Computed values

Formula	Symmetry	Case	Functional	Remark	⁶³Cu quadrupole coupling constant C_Q [MHz]
monoclinic HfO2	P21/c	Al on Hf's site next to interstitial Cu, charge +1, spin 1/2, about C1 symmetry, nucleus: Cu with 5 O at 1.90 to 2.30 Å, 1 Al at 2.49 Å and 1 Hf at 2.69 Å, part of the defect and with the most spin	DD-PBE0 on HSE06 geometries	not checked against measurements	49.6
corundum (Al2O3)	-	pair made of interstitial copper and oxygen-site carbon (Cu_i–C_O), charge +1, spin 1, about C1 symmetry, nucleus: Cu with 1 C at 1.89 Å, 5 O at 1.98 to 2.11 Å and 2 Al at 2.21 to 2.27 Å, part of the defect, 1.89 Å from the atom with the most spin	PBEsol on HSE06 geometries	not checked against measurements	-41.6